the gas-phase ion-pair formation e⁻ + SnMe3(CH2Ph) → SnMe3⁺ + CH2Ph⁻ + e⁻ / PBE0-D3(BJ)//ωB97X-D3(BJ) (remark: not checked against measurements) / E<sub>th</sub> (thermochemical, 0 K): 7.91 eV
Cu2O(100) with 5.6 bridging OH per nm² (a model of copper's native oxide), carrying the product of RuCp2 → C10H9Ru* + H* (by C-H scission, and then H2O leaves to the gas, taking the surface's OH with it), reaction Ru(C5H5)(C5H4)* + H2 → RuH(C5H4)* + CpH, 1.43 nm² supercell / HSE06-D3(BJ)//r²SCAN+rVV10 (remark: not checked against measurements; the precursor's own reaction is doubtful) / activation barrier relative to the adsorbed state: 1.71 eV / apparent barrier (transition state vs. separated reactants): 1.58 eV / reaction energy to the adsorbed products, relative to the separated reactants: 1.31 eV
amorphous In-Ga-O with In:Ga = 1:2, O atom (bonded to 2 In and 1 Ga at 1.93 to 2.15 Å), quenched structure 1, no defects / r²SCAN with semicore states (remark: such values missed their lab check; a learned potential made the glass) / nuclear quadrupole coupling constant C_Q of ¹⁷O: -2.98 MHz
bixbyite In<sub>2</sub>O<sub>3</sub> (Ia-3), indium monovacancy (V_In), 1 × 10²⁰ cm⁻³ defects in the -3 charge state on S<sub>6</sub> indium sites, relaxation time approximation at 300 K, excluding phonon scattering by free carriers / PBEsol (partly with r²SCAN force constants) + T-matrix and Boltzmann transport (remark: the same calculation in r2SCAN missed its lab check on dopants that give free carriers; the defect's scattering is probably a little low; a lower structure may have been missed; this charge state may not be the stable one) / frequency below which phonons contribute 50% of κ<sub>L</sub>: 1.2 THz / cutoff phonon mean free path for 50% accumulation of κ<sub>lat</sub>: 130 nm
bare wurtzite ZnO(10-10), surface Zn atom (bonded to 3 O, and to N of the adsorbate; 0.1 Å above the adsorbate-free surface's top heavy atom; one of 3 alike) beside the adsorbed product of the step Hf(NMe2)3* → Hf(NMe2)2* + NMe2* (earlier: Hf(NMe2)4 dissociates at its bond to NMe2), coverage 0.75 per nm² / HSE06 ΔSCF on r²SCAN+rVV10 geometries (remark: its lab check passed, but had no case like this; the product may have lower forms) / ΔBE(Zn 2p3/2) vs. the substrate peak: 0.32 eV
polar orthorhombic Hf<sub>0.5</sub>Zr<sub>0.5</sub>O<sub>2</sub> (space group 29) with a cation-site Ce fraction of 12.5%, (111) film, equibiaxial strain +2%, one SQS realization, cell contents Hf<sub>14</sub>Zr<sub>14</sub>Ce<sub>4</sub>O<sub>64</sub> / LDA (remark: not checked against measurements) / computed band gap E<sub>g</sub> (counting any defect levels): 1.99 eV
dissociation of cyclo[CH<sub>2</sub>CH<sub>2</sub>CHCHCH]* into CpH* and H* on the Mo(321) surface / harmonic transition-state theory on rev-vdW-DF2 (remark: this method missed its lab check on barriers) / log10 of the forward rate constant in s⁻¹ at 200 °C: 10.5 / log10 of the forward rate constant in s⁻¹ at 300 °C: 10.9 / log10 of the forward rate constant in s⁻¹ at 400 °C: 11.1 / log10 of the reverse rate constant in s⁻¹ at 300 °C, per site at unit coverages: 5.8
disordered RuO2 layer on Ru(0001), with 3.8 OH per nm² (a model of ruthenium's native oxide), MoOCl4 adsorbed, 1.57 nm² cell / transition-state theory on rev-vdW-DF2//r²SCAN+rVV10 (remark: not checked against measurements; includes a rearrangement of the surface; its electronic state is in doubt; one patch of a glass that a learned potential made; with estimated vibrations) / Arrhenius activation energy of molecular desorption at 250 °C: 1.93 eV / log10[k<sub>des</sub>,mol (s⁻¹)] at 150 °C: -4.6 / log10[k<sub>des</sub>,mol (s⁻¹)] at 250 °C: -0.2 / log10[k<sub>des</sub>,mol (s⁻¹)] at 350 °C: 2.8 / log10[k<sub>des</sub>,mol (s⁻¹)] at 450 °C: 4.9
clean (100)-oriented tungsten surface, recoil ejection of W from the surface, 8.911 eV of kinetic energy imparted along the outward normal to the outermost W, bound to the surface by 9 W–W bonds, 0.80 nm² supercell at 0 K, one MD run / r²SCAN molecular dynamics / normal kinetic energy of the W atom at 17.16 fs: 7.82 eV / normal kinetic energy of the W atom at 37.05 fs: 5.98 eV / normal kinetic energy of the W atom at 60.09 fs: 4.33 eV / normal kinetic energy of the W atom at 82.45 fs: 3.24 eV / normal kinetic energy of the W atom at 114.15 fs: 2.21 eV / normal kinetic energy of the W atom at 150.06 fs: 1.49 eV
amorphous-phase SiO<sub>2</sub>, reaction Si-O + CH3OH → Si-OCH3 + H-O of one molecule with one Si-O bond, at a typical Si–O–Si linkage of 142°, breaking bond 1.62 Å, target Si bonded to 4 O, leaving O to 2 Si / transition-state theory on r²SCAN+rVV10 (remark: not checked against measurements; a learned potential made the glass; no tunnelling or back reaction) / base-10 logarithm of the ZPE-inclusive rate prefactor in s⁻¹ at 25 °C: 13.5 / log10 of the rate constant in s⁻¹ from the pre-reaction complex at 400 °C: -1.3 / log10 of the reaction rate per bond in s⁻¹ at 400 °C, in equilibrium with the gas at 1 bar: -5.6 / base-10 logarithm of the ZPE-inclusive rate prefactor in s⁻¹ at 400 °C: 12.5 / log10 of the rate constant in s⁻¹ from the pre-reaction complex at 900 °C: 4.3 / log10 of the reaction rate per bond in s⁻¹ at 900 °C, in equilibrium with the gas at 1 bar: -1.4
originally adsorbate-free Si(100) with buckled dimer rows in p(2×2) order, with 13.5 Cl nm⁻² added by adsorption, 1.18 nm² surface cell / r²SCAN+rVV10 (remark: a rebuilt layer, which a real surface needn't reach) / N<sub>broken</sub> (back bonds, per cell): 8
TiN (Fm-3m), (210) cleavage, cleaved between atomic layers 0.95 Å apart, each surface terminated by both Ti and N / r2SCAN (remark: r2SCAN probably overstates the clean faces' magnetism) / traction at a rigid opening displacement of 0.15 Å: 25.1 GPa / traction at a rigid opening displacement of 0.3 Å: 37.0 GPa / traction at a rigid opening displacement of 0.45 Å: 40.8 GPa / traction at a rigid opening displacement of 0.49 Å: 41.0 GPa / traction at a rigid opening displacement of 0.6 Å: 40.0 GPa / traction at a rigid opening displacement of 0.8 Å: 35.2 GPa
Al adatom on free-standing monolayer GaS / dielectric-dependent range-separated hybrid r²SCAN / most stable charge state for E<sub>F</sub> at midgap: 1 e / stable charge state, max.: 1 e / lower limit of the stable charge-state range: -1 e
C (Fd-3m), S on C's site, charge +2, no free-carrier scattering, 1e20 defects/cm³ / PBEsol (partly with r²SCAN force constants) + T-matrix and Boltzmann transport (remark: the same calculation in r2SCAN missed its lab check on dopants that give free carriers; from a small supercell, whose images affect the defect strongly) / κ<sub>ph</sub> at 300 K for a 20 nm phonon-boundary scattering length: 67.3 W m-1 K-1 / κ<sub>ph</sub> at 300 K for a 100 nm phonon-boundary scattering length: 196 W m-1 K-1 / κ<sub>ph</sub> at 300 K for a 1000 nm phonon-boundary scattering length: 468 W m-1 K-1
the reaction CCCC* → CCC* + C* on Al-terminated θ-CuAl2(001) / RPBE//rev-vdW-DF2 (remark: not checked against measurements; the surface itself rearranges) / ΔE of reaction with adsorbates at infinite separation: 0.06 eV
copper (111) surface, bare before adsorption, with 27.3 × 10¹⁴ F atoms/cm² adsorbed, 0.66 nm² surface cell / r²SCAN+rVV10 (remark: a rebuilt layer, which a real surface needn't reach; from a provisional projection) / average F–Cu ICOHP of added F bonded to 3 Cu: -1.38 eV / mean ICOBI per F–Cu bond, added F with 3 Cu neighbors: 0.16
2Al+1Ga-backed N dangling-bond trap near SiO<sub>2</sub> on polar-face Al<sub>0.25</sub>Ga<sub>0.75</sub>N, 0.8 Å into the Al0.25Ga0.75N from interface 2, the N face, (000-1), of Al0.25Ga0.75N against SiO2, total charge +1, reaction: N-H + H on an anion → bare N + H2 / r2SCAN (remark: one path at one site in one model; the end was held apart, and is no minimum; a doubtful saddle; no saddle lies above both ends; more than one step, with one saddle converged; only H's modes are counted; not checked against measurements) / zero-point energy correction to the forward activation energy, with hydrogen: -0.231 eV / zero-point energy correction to the forward activation energy, with deuterium: -0.163 eV / ΔZPE‡_rev (H): 0.000 eV / zero-point energy correction to the reverse barrier for deuterium: 0.000 eV / ΔE<sub>ZPE</sub> (reaction, H): -0.231 eV / ΔZPE of reaction for D: -0.163 eV
rock-salt MgO, Ge-on-Mg substitution (Ge<sub>Mg</sub>), ground-state structure at each charge state q / HSE06 (remark: not checked against measurements) / isotropic elastic dipole in charge state +2 with the Fermi level at the VBM (positive for lattice expansion): 1.2 eV
O<sub>2</sub> on a distorted clean cubic TaN(100) surface, adsorbed as the whole molecule, 0.65 per square nanometre / rev-vdW-DF2 (remark: the thin slab distorts; the surface is metastable, as it has a lower form; at best metastable, as a reacted form is lower in r2SCAN+rVV10) / length of the shortest adsorbate-to-surface O-Ta bond: 1.99 Å
amorphous In-Ga-Zn oxide (In:Ga:Zn = 3:1:1), Zn atom (bonded to 4 O; 2.47 Å from the defect) at an O vacancy (charge 0; the missing O was bonded to 2 In, 1 Ga and 1 Zn; nearest metals In at 1.4 Å, Ga at 1.7 Å, Zn at 2.5 Å, In at 2.5 Å and In at 3.7 Å) / LAK on r²SCAN geometries (remark: such values missed their lab check; a learned potential made the glass) / ⁶⁷Zn NQCC (C_Q): -29.7 MHz
amorphous indium gallium zinc oxide with an atomic ratio of In:Ga:Zn = 2:1:1, In atom (bonded to 5 O at 2.03 to 2.34 Å), quenched structure 6, no defects / LAK on r²SCAN geometries (remark: such values missed their lab check, which had only other elements; a learned potential made the glass) / ¹¹⁵In NMR quadrupolar coupling parameter C_Q: -337 MHz
bare TiC(100) versus amorphous SiO2 with 4.1 OH per nm², initial uptake of MoCl5 with no inhibitor, precursor at 10 Pa / transition-state theory on r²SCAN+rVV10 (no better than guessing on published processes) (remark: this method missed its lab check on sticking probabilities; first steps on ideal surfaces, not a film's selectivity; one patch of a glass that a learned potential made; the slab has a lower form; this approach missed its lab check on selectivity; uptake on SiO2 may be too low; uptake on TiC(100) may be too high) / log10 of the uptake rate on TiC(100) over that on SiO<sub>2</sub> at 250 °C: 1 / log10 of the uptake rate on TiC(100) over that on SiO<sub>2</sub> at 400 °C: 1.8 / log10 of the uptake rate on TiC(100) over that on SiO<sub>2</sub> at 550 °C: 2.2
[Pb(C<sub>3</sub>H<sub>4</sub>N<sub>2</sub>)(H<sub>2</sub>O)<sub>3</sub>]²⁺(aq) ⇌ [Pb(C<sub>3</sub>H<sub>4</sub>N<sub>2</sub>)(OH)(H<sub>2</sub>O)<sub>2</sub>]⁺(aq) + H⁺(aq), ligand, in any protonation state: imidazole / DLPNO-CCSD(T)/CBS//B3LYP-D4 plus ωB97M-V/SMD solvation with no outer waters and a literature proton hydration energy (remark: the same calculation in ωB97M-V/SMD missed its lab check; the method's mean absolute error on like measurements is 4.4 log units) / dissociation constant (pKa, 25 °C): 7.2
wurtzite-type AlN with gadolinium substituted on 16.7% of the cation sites, single-domain, fully relaxed Al<sub>40</sub>Gd<sub>8</sub>N<sub>48</sub> supercell, one special quasi-random structure / r2SCAN (remark: not checked against measurements) / piezoelectric coefficient e<sub>33</sub>: 1.53 C m⁻² / piezoelectric coefficient e<sub>31</sub>: -0.66 C m⁻² / piezoelectric coefficient e<sub>15</sub>: -0.39 C m⁻² / effective piezoelectric stress coefficient e<sub>31</sub>,f of a clamped film: -1.24 C m⁻²
RuOF on O-precovered Ru(0001) (7.9 O/nm²), surface cell area 1.02 nm² / r²SCAN+rVV10//rev-vdW-DF2 (remark: the same calculation in rev-vdW-DF2 missed its lab check on clean surfaces; may be bound too weakly, as this method favours another spin) / energy of adsorption (negative = exothermic): -4.00 eV / change in adsorption energy relative to the clean surface (positive = weaker binding): 1.29 eV
perovskite SrTiO<sub>3</sub> with 3 Sr replaced by Y and 3 Ti by Al in a supercell of 8 formula units, one SQS supercell relaxed to zero stress, P1 symmetry, pseudocubic a ≤ b ≤ c / r²SCAN+rVV10 (remark: not checked against measurements) / lattice constant a: 3.811 Å / lattice parameter b: 3.812 Å / cell length c: 3.827 Å / V<sub>cell</sub>/Z: 55.60 Å^3 / mean metal–anion–metal bridging angle between octahedra: 161.7 degrees / largest cell-angle deviation Δθ<sub>max</sub> from 90°: 0.1 degrees
ethanethiol inhibitor adsorbed on uncovered Co(0001), adsorbed as the whole molecule, 1.19 per square nanometre / r²SCAN+rVV10 (remark: at best metastable, as a reacted form is lower in r2SCAN+rVV10) / E<sub>def</sub>(surface): 0.12 eV / energy cost of distorting the adsorbate from its free geometry to its adsorbed geometry: 0.03 eV / adsorbate-surface interaction energy E<sub>int</sub> at the adsorbed geometry: -1.59 eV / nonlocal dispersion contribution to the adsorption energy: -0.38 eV
cyclopentadiene adsorbed on Co/Si-terminated CoSi(100) / rev-vdW-DF2 (remark: this method missed its lab check on binding energies) / harmonic-oscillator adsorption free energy at 10 Pa, 200 °C: -0.14 eV / harmonic-oscillator adsorption free energy at 10 Pa, 300 °C: 0.15 eV / harmonic-oscillator adsorption free energy at 10 Pa, 400 °C: 0.43 eV
monoclinic ZrO<sub>2</sub> (P2<sub>1</sub>/c), vacancy–C complex (V<sub>O</sub>–C<sub>O</sub>), charge +1, spin 1/2, on the O site with 4 Zr at a mean 2.21 Å and the O site with 3 Zr at a mean 2.09 Å, about C1 symmetry, nucleus: Zr with 6 O at 2.06 to 2.32 Å and 1 C at 2.39 Å, 2.39 Å from the atom with the most spin / DD-PBE0 on HSE06 geometries (remark: this charge is never the stable one; the isotropic part lacks core polarization) / Zr-91 spin-dipolar hyperfine constant A<sub>dip</sub> (A∥ = A<sub>iso</sub> + 2A_dip): -5.82 MHz
amorphous In-Ga-O with In:Ga = 2:1, O atom (bonded to 2 In and 1 Ga; to 3 In and 1 Ga without the defect; 1.81 Å from the defect) at interstitial H (charge +1; as a hydroxyl; nearest metals Ga at 2.4 Å, In at 2.4 Å, Ga at 2.6 Å, Ga at 2.6 Å and In at 2.8 Å) / HSE06 on r²SCAN geometries (remark: such values missed their lab check; a learned potential made the glass; includes a lasting rearrangement of the glass) / nuclear quadrupole coupling constant C_Q of ¹⁷O: -3.30 MHz
wurtzite Zn0.67Mg0.33O with Al on 4.17% of the cation sites and compensating vacancies on 2.08% of the cation sites, stress-free, one quasi-random Zn29Mg16Al2O48 cell / r2SCAN (remark: not checked against measurements) / a: 3.241 Å / c-axis length: 5.161 Å
OH-terminated amorphous TiO<sub>2</sub> (4.1 OH nm⁻²), reaction TiCl4 → TiCl3* + Cl*, 10 Pa gas pressure, 1.46 nm² cell / transition-state theory on r²SCAN+rVV10 (remark: this method missed its lab check on sticking probabilities; one patch of a glass that a learned potential made; the adsorbed molecule has a nearly broken bond; with estimated vibrations) / base-10 logarithm of the Arrhenius A factor for reaction from the adsorbed precursor state in s⁻¹ at 250 °C: 13.1 / log k (base 10, k in s⁻¹) for the surface reaction from the adsorbed state at 250 °C: 9.2